Computed values

Q: What does r2SCAN give for Pt12In3Bi (P4/mmm, #123)?
A: The free-carrier plasma energy without interband screening is 2.64 eV, the unscreened plasma energy (minimum over polarisation directions) is 1.79 eV, the lowest plasmon excitation energy is 20.00 eV, the LSPR quality factor −ε′/ε″ (λ = 633 nm) is 0.10, the solar absorptance α_s (opaque) is 38 % and the visible light transmission (VLT) through a 10 nm film is 14 %.

Task: estimate the r2SCAN result for LaYSeS (R3m).
Answer: free-carrier plasma energy without interband screening 3.61 eV, unscreened plasma energy (minimum over polarisation directions) 2.42 eV, lowest plasmon excitation energy 11.87 eV, LSPR quality factor −ε′/ε″ (λ = 633 nm) 1.2, solar absorptance α_s (opaque) 40 % and visible light transmission (VLT) through a 10 nm film 70 %

Task: estimate the r2SCAN result for V2Ni3Pt4 (C2/m).
Answer: free-carrier plasma energy without interband screening 3.42 eV, unscreened plasma energy (minimum over polarisation directions) 2.87 eV, lowest plasmon excitation energy 23.55 eV, LSPR quality factor −ε′/ε″ (λ = 633 nm) 0.09, solar absorptance α_s (opaque) 31 % and visible light transmission (VLT) through a 10 nm film 7 %

Task: estimate the r2SCAN result for LaYMg (Cmcm, #63).
Answer: free-carrier plasma energy without interband screening 2.72 eV, unscreened plasma energy (minimum over polarisation directions) 1.91 eV, lowest plasmon excitation energy 11.06 eV, LSPR quality factor −ε′/ε″ (λ = 633 nm) 0.35, solar absorptance α_s (opaque) 36 % and visible light transmission (VLT) through a 10 nm film 24 %

Task: estimate the r2SCAN result for Sc2CuAg (P4/mmm).
Answer: free-carrier plasma energy without interband screening 4.94 eV, lowest plasmon excitation energy 11.96 eV, LSPR quality factor −ε′/ε″ (λ = 633 nm) 0.46, solar absorptance α_s (opaque) 40 %, visible light transmission (VLT) through a 10 nm film 53 % and spectral extent of optical hyperbolicity 0.00 eV

Q: What does r2SCAN give for ZrPdAgIn (F-43m, #216)?
A: The free-carrier plasma energy without interband screening is 3.86 eV, the lowest plasmon excitation energy is 12.70 eV, the interband absorption onset energy is 0.33 eV, the solar absorptance α_s (opaque) is 50 %, the visible light transmission (VLT) through a 10 nm film is 35 % and the average interband ε₂ between 800 and 2500 nm is 26.

Q: What does r2SCAN give for AuGeS (Amm2, #38)?
A: The free-carrier plasma energy without interband screening is 4.97 eV, the unscreened plasma energy (minimum over polarisation directions) is 3.32 eV, the lowest plasmon excitation energy is 1.93 eV, the interband absorption onset energy is 0.55 eV, the extent of the optically clear region above the plasmon energy is 0.00 eV and the solar absorptance α_s (opaque) is 56 %.

Q: What does r2SCAN give for MgGa2 (P63/mmc, #194)?
A: The free-carrier plasma energy without interband screening is 5.12 eV, the unscreened plasma energy (minimum over polarisation directions) is 4.43 eV, the lowest plasmon excitation energy is 13.78 eV, the solar absorptance α_s (opaque) is 35 %, the visible light transmission (VLT) through a 10 nm film is 5 % and the spectral extent of optical hyperbolicity is 0.00 eV.